Calculated properties

- gas-phase reaction CF3CHO → CF3CO + H: PBE0-D3(BJ) (remark: not checked against measurements) ΔH_rxn at 298 K 373.4 kJ/mol, entropy change on reaction at a temperature of 298 K and a pressure of 1 bar 119 J/(mol K)
- gas-phase reaction N(CH3)3 → N(CH3)2 + CH3: PBE0-D3(BJ) ΔH_rxn at 298 K 315.8 kJ/mol, entropy change on reaction at a temperature of 298 K and a pressure of 1 bar 186 J/(mol K)
- gas-phase ligand exchange AlH(CH3)2 + AlH3 → AlH2(CH3) + AlH2(CH3): PBE0-D3(BJ)//ωB97X-D3(BJ) (remark: not checked against measurements) heat of reaction ΔH at 298 K -0.3 kJ/mol
- gas-phase addition pathway from MoO2F2 + H2O to MoO(OH)2F2: PW6B95-D3(BJ)//ωB97X-D3(BJ) (remark: not checked against measurements) heat of reaction ΔH at 298 K -14.7 kJ/mol
- gas-phase reaction Pt(acac)2 → Pt(acac) + acac, acac: acetylacetonate: ωB97M-V//PBE0-D3(BJ) (remark: not checked against measurements) ΔH_rxn at 298 K 451.5 kJ/mol
- gas-phase reaction SnH3(NiPr2) → SnH2 + HNiPr2: r2SCAN-D4//PBE0-D3(BJ) (remark: not checked against measurements) heat of reaction at 298 K (ΔH, negative if exothermic) 63.3 kJ/mol
- gas-phase reaction WOF4 + HCOOH → WO(HCOO)F3 + HF: PBE0-D3(BJ)//ωB97X-D3(BJ) (remark: the same calculation in ωB97M-V missed its lab check on transition metals' reaction enthalpies) heat of reaction ΔH at 298 K 19.9 kJ/mol
- the gas-phase reaction Ru(CH2CHCH2)2(cod) → Ru(cyclo[CH2CH2CHCHCH2CHCHCH])(CH2CHCH2) + CH3CHCH2, cod: 1,5-cyclooctadiene: ωB97M(2)//PBE0-D3(BJ) (remark: not checked against measurements) ΔH_rxn at 298 K 143.5 kJ/mol
- gas-phase reaction Al(acac)(CH3)2 → Al(CH3)2 + acac, acac: acetylacetonate: RPBE//PBE0-D3(BJ) (remark: not checked against measurements) ΔH_rxn at 298 K 495.4 kJ/mol
- gas-phase reaction HN(CH3)2 + Si(NH2)4 → NH3 + Si(NH2)3(N(CH3)2), second reactant: a molecular model of an amino group; surface modeled: silicon nitride: PW6B95-D3(BJ)//ωB97X-D3(BJ) (remark: not checked against measurements) heat of reaction ΔH at 298 K 2.0 kJ/mol
- the gas-phase reaction AlCl2(NHEt) → AlCl2(NH2) + C2H4: ωB97M(2)//PBE0-D3(BJ) (remark: not checked against measurements) heat of reaction at 298 K (ΔH, negative if exothermic) 65.8 kJ/mol
- gas-phase reaction BHF2 → BF + HF: ωB97M(2)//PBE0-D3(BJ) (remark: not checked against measurements) ΔH_rxn at 298 K 358.6 kJ/mol
- gas-phase reaction Si(NMe2)4 + H2O → Si(NMe2)3(OH) + HNMe2: PBE0-D3(BJ) (remark: not checked against measurements) heat of reaction at 298 K (ΔH, negative if exothermic) -38.4 kJ/mol, reaction entropy at a temperature of 298 K and a pressure of 1 bar 46 J/(mol K)
- gas-phase reaction BEt3 + H2S → BEt2(SH) + C2H6: r2SCAN-D4//PBE0-D3(BJ) (remark: not checked against measurements) heat of reaction at 298 K (ΔH, negative if exothermic) -88.1 kJ/mol
- gas-phase reaction Si(NHMe)4 → SiH(NHMe)3 + HN=CH2: CCSD(T)//PBE0-D3(BJ) (remark: not checked against measurements) heat of reaction at 298 K (ΔH, negative if exothermic) 174.7 kJ/mol
- gas-phase reaction Ti(vinyl)(OMe)3 → TiH(OMe)3 + C2H2: r2SCAN-D4//PBE0-D3(BJ) (remark: not checked against measurements) heat of reaction at 298 K (ΔH, negative if exothermic) 192.0 kJ/mol